RPBE//rev-vdW-DF2 gives AlCpI2 adsorbed on Al-terminated Al3Ta(110) (remark: the same calculation in rev-vdW-DF2 missed its lab check) an adsorbate binding energy (negative = attractive) of -1.15 eV and a ΔE_form (ref. Al(s), CH4(g), HI(g), H2(g)) of 3.47 eV.
RPBE-D3//r2SCAN+rVV10 gives SiCl4 adsorbed on bare rutile GeO2(110) (coverage 0.93 per nm², reacted: split into SiCl3 (on O) and Cl (on Ge), 1 Si-Cl bond opened) (remark: not checked against measurements; depends on the slab's thickness; other products may be lower) a reactive adsorption energy relative to the gas-phase molecule (negative = exothermic) of -1.43 eV.
PBEsol gives polar orthorhombic (Pca21) Hf0.5Zr0.5O2 with Sc on 12.5% of the cation sites and compensating vacancies on 3.12% of the O sites ((111) film, biaxial strain ε = +2%, one quasi-random cation arrangement in a Hf14Zr14Sc4O62 cell) (remark: not checked against measurements; the polar phase is strongly distorted) a calculated energy gap (counting any defect levels) of 3.67 eV.
ωB97M-V//ωB97X-D3(BJ) gives the gas-phase reaction H2O + Si(NH2)4 → NH3 + Si(OH)(NH2)3 (second reactant: a molecular model of an amino group; surface modeled: silicon nitride) an Eckart tunnelling factor κ at 100 °C for the highest TS of 2, an Eckart tunnelling factor κ at 200 °C for the highest TS of 1.5, an Eckart tunnelling factor κ at 300 °C for the highest TS of 1.3 and an Eckart tunnelling factor κ at 400 °C for the highest TS of 1.2.
BEEF-vdW on rescaled rev-vdW-DF2 geometries predicts that O diffusion into the Ru(0001) surface (most weakly bound O adatom at a coverage of 5.2 atoms/nm² (3 per cell), the rest remaining adsorbed, from its most stable surface site to its most stable subsurface site within 2.15 Å of the surface) (remark: not checked against measurements) has an overall classical barrier height (ZPE excluded) of 3.75 eV.
PBEsol predicts that Cu migration by the vacancy mechanism in Ni (Fm-3m) (path: the lowest for long-range travel, on Ni's site, paired with a vacancy of Ni) (remark: a rival form or path lies close; the same calculation in RPBE missed its lab check) has a migration volume ΔV_m = ∂E_m/∂P of 1.6 Å^3, a strain derivative of the migration barrier for biaxial strain in the (111) plane (tensile positive), minimum over orientations of -32 meV/%, a biaxial strain sensitivity of the activation energy for migration, (111) plane, tension positive, signed maximum over orientations of -32 meV/%, a lower limit over orientations of the slope of hopping barrier versus tensile strain, uniaxial loading along [100] of -85 meV/% and a max. dE_m/dε over orientations (uniaxial stress ∥ [100], tensile ε > 0) of 38 meV/%.
r2SCAN gives an O atom (bonded to 1 In and 2 Ga at 1.85 to 2.20 Å) in low-density a-InGaZnO4 (ρ = 5.24 g/cm³) (quenched sample no. 1, free of defects) (remark: such values missed their lab check; a learned potential made the glass) a ¹⁷O quadrupole coupling C_Q (eQV_zz/h) of 5.49 MHz and an EFG tensor asymmetry of 0.40.
HSE06-D3(BJ)//r2SCAN+rVV10 gives the reaction [C2H3O2]* + AlMe2(OiPr) → Me* + [C2H3O2]AlMe(OiPr) (AlMe2(OiPr) = isopropoxodimethylaluminium) at a full inhibitor layer of acetic acid (bound by AcOH + OH* → C2H3O2* + H2O; 3.4 per nm²) on amorphous SiO2 with 4.1×10¹⁴ OH/cm² (surface cell area 1.45 nm²) (remark: not checked against measurements; one patch of a glass that a learned potential made; the slab has a lower form) a reaction energy from the separated reactants to the adsorbed products of -1.97 eV and a reaction energy from the separated reactants to the separated products of -1.04 eV.
HSE06 on r2SCAN geometries predicts that an O atom (bonded to 1 In, 1 Ga and 1 Zn; 3.81 Å from the defect) at an O vacancy holding one H (charge +1; as H on metal; the missing O was bonded to 1 In and 2 Ga; nearest metals Ga at 1.8 Å, In at 1.9 Å, Ga at 2.2 Å, Ga at 3.6 Å and Ga at 3.7 Å) in amorphous In-Ga-Zn oxide (In:Ga:Zn = 1:2:1) (remark: such values missed their lab check; a learned potential made the glass; includes a lasting rearrangement of the glass) has a ¹⁷O quadrupole coupling C_Q (eQV_zz/h) of 5.86 MHz.
r2SCAN predicts that a free-standing 1.29 nm thick (100) film of nickel monoaluminide (NiAl) (Pm-3m, cubic) (conduction along [010] at 300 K, ordered array of 6.1 nitrogen adatoms per nm² on the upper face of 9 atomic layers ending in aluminum on both sides) (remark: not checked against measurements) has a Sharvin conductance per width G_Sh/W at a Fermi-level offset of -0.2 eV of 13.6 G₀/nm, a Sharvin conductance per width G_Sh/W at a Fermi-level offset of -0.1 eV of 13.3 G₀/nm, a Sharvin conductance per width G_Sh/W at a Fermi-level offset of +0.1 eV of 13.8 G₀/nm and a Sharvin conductance per width G_Sh/W at a Fermi-level offset of +0.2 eV of 13.8 G₀/nm.
PBEsol ΔSCF on r2SCAN+rVV10 geometries predicts that a C atom (in CO; bonded to O, and to 3 Rh of the surface) of reacted COS (split into CO (on Rh) and S (on Rh)) on pristine rhodium (111) substrate (θ = 1.01 nm⁻²) (remark: not checked against measurements; other products may be lower) has a C 1s core-electron binding energy shift (ΔCEBE) from the C with bonded neighbours O and S in COS vapour, once the pre-adsorption work function is added to the surface value of -4.57 eV.
RPBE//rev-vdW-DF2 predicts that the reaction BO* → B* + O* on Al/Sc-terminated Al3Sc(111) (remark: the saddle has no imaginary mode on a rigid slab; the surface itself rearranges) has a barrier height from the adsorbed reactant to the transition state of 0.80 eV.
r2SCAN+rVV10 predicts that polar orthorhombic (Pca21) HfO2 with Ga on 18.8% of the cation sites and compensating vacancies on 4.69% of the O sites (fully relaxed Hf26Ga6O61 supercell, one special quasi-random structure) has a cell volume normalized per cation site of 32.68 Å^3 and a ⟨δ_polar⟩ of the anions from fluorite sites of 0.205 Å.
r2SCAN+rVV10 predicts that lone Ca atom on a substrate-free pristine 1T-TiS2 single layer (adsorption configuration, supercell of 48 atoms excluding the adatom) has an electron work function at the surface on the atom's side of 4.24 eV.
harmonic transition-state theory on r2SCAN+rVV10//rev-vdW-DF2 gives the elementary step OSiO* + * → SiO* + O* on NiSi2(111) with Si termination (remark: the same calculation in rev-vdW-DF2 missed its lab check on barriers) a log10 of the forward rate coefficient in s⁻¹ at 200 °C of -10.1, a log10 of the forward rate coefficient in s⁻¹ at 300 °C of -5.9, a log10 of the forward rate coefficient in s⁻¹ at 400 °C of -2.9 and a lg(k_rev/s⁻¹) at 300 °C, site-normalised, unit coverages of 7.3.
RPBE-D3//r2SCAN+rVV10 predicts that iPrOH adsorbed on bare Si(100), with buckled dimers (p(2×2)) (coverage 0.85 per nm², intact) (remark: the same calculation in r2SCAN+rVV10 missed its lab check) has an electronic adsorption energy ΔE_ads, exothermic negative of -1.02 eV.